First-principles data

Q: What does r²SCAN+rVV10 give for an unsupported (111) nanosheet comprising 3 cationic layers of orthorhombic Pca21-HfO2 (polar direction c, O → 2 F exchanges at a density of 4 per 45 Å² per surface, face signs follow the as-cut polarization) (remark: not checked against measurements; the film left that phase as it relaxed, and what it became depends on the search)?
A: The mean bond length of F bound to 1 cation (at the polarization's positive face) is 1.89 Å, the mean Bader charge of F bound to 1 cation (at the polarization's positive face) is -0.65 e, the average M–F_2c bond length on the positive polar face is 2.13 Å, the average net atomic charge (Bader) of fluorine with 2 cation neighbors at the polarization's positive face is -0.73 e, the average M–F_3c bond length on the positive polar face is 2.22 Å and the average net atomic charge (Bader) of fluorine with 3 cation neighbors at the polarization's positive face is -0.77 e.

Task: estimate the r²SCAN+rVV10 result for an unsupported (111) nanosheet comprising 5 cationic layers of orthorhombic Pca21-Hf0.5Zr0.5O2 (c-axis polarization, Hf and Zr occupying alternate planes, 1×2 lateral cell, adsorbed F⁻ on the positive face and F on O sites on the negative face, each at a coverage of 1 per 91 Å²) (remark: not checked against measurements).
Answer: mean bond length of F bound to 1 cation (at the polarization's positive face) 1.93 Å, mean Bader charge of F bound to 1 cation (at the polarization's positive face) -0.72 e, average M–O_2c bond length on the positive polar face 2.03 Å, average net atomic charge (Bader) of oxygen with 2 cation neighbors at the polarization's positive face -1.28 e, average M–O_3c bond length on the positive polar face 2.16 Å and average net atomic charge (Bader) of oxygen with 3 cation neighbors at the polarization's positive face -1.34 e

Q: What does r²SCAN+rVV10 give for an unsupported (111) nanosheet comprising 2 cationic layers of orthorhombic Pca21-ZrO2 (polar direction c, O → 2 F exchanges at a density of 4 per 46 Å² per surface, face signs follow the as-cut polarization) (remark: not checked against measurements; the film left that phase as it relaxed, and what it became depends on the search; the phase may yet survive in DFT)?
A: The mean bond length of F bound to 1 cation (at the polarization's negative face) is 1.88 Å, the mean Bader charge of F bound to 1 cation (at the polarization's negative face) is -0.66 e, the mean M–(μ_2-F) bond distance on the face with negative bound charge is 2.15 Å, the Bader charge averaged over F atoms bound to 2 cations on the face with negative polarization charge is -0.75 e, the mean M–(μ_3-O) bond distance on the face with negative bound charge is 2.12 Å and the Bader charge averaged over O atoms bound to 3 cations on the face with negative polarization charge is -1.29 e.

Task: estimate the r²SCAN+rVV10 result for a free-standing (101)-oriented anatase TiO2 film (I41/amd, 4 cation layers thick) (2×1 cell, with 2 × (O replaced by 2 F) on each face per 39 Å² cell) (remark: not checked against measurements).
Answer: average bond length d_avg of F at the surface (cation coordination number 1) 1.74 Å, average atoms-in-molecules (AIM) charge per surface F atom bonded to 1 cation -0.56 e, average bond length of 2-fold coordinated surface F 1.99 Å, ⟨q_Bader⟩ of surface F_2c -0.70 e, average bond length of 3-fold coordinated surface O 1.95 Å and ⟨q_Bader⟩ of surface O_3c -1.17 e